* Zr₃Nb₂Si₃B in P6₃/mcm: DFT-PBEsol full-QHA α_V/3 at 300 K (PBEsol) 6.3 ppm/°C, proportion of the expansion from γ > 0 modes offset by γ < 0 modes at 300 K in PBEsol 0.0 %
* LaNi₂P₂ in I4/mmm: DFT-PBEsol full-QHA α_V/3 at 300 K (PBEsol) 17.3 ppm/°C, proportion of the expansion from γ > 0 modes offset by γ < 0 modes at 300 K in PBEsol 0.0 %
* Nb₅Ga₁₃ in Cmmm: DFT-PBEsol full-QHA α_V/3 at 300 K (PBEsol) 11.3 ppm/°C, proportion of the expansion from γ > 0 modes offset by γ < 0 modes at 300 K in PBEsol 0.0 %, PBEsol Bα² (bulk modulus B at 0 K, mean linear CTE α at 300 K) 15.4 J/(m³ K²)
* CsCl-type HoCd: PBEsol, fully quasi-harmonic full-QHA α_V/3 at 300 K (PBEsol) 12.2 ppm/°C